{"compound": "Ir", "space_group": "#225", "system": "Ir-site Co impurity at the 60° dislocation (b = 1/2⟨110⟩), dislocation with b = 1/2⟨110⟩ lying along ⟨110⟩ in the (111) slip plane, defect–image distance 8.1 Å along the line", "method": "DFT-PBEsol", "separation between the most favourable binding site and the centre of the dislocation core [Å]": 3.6}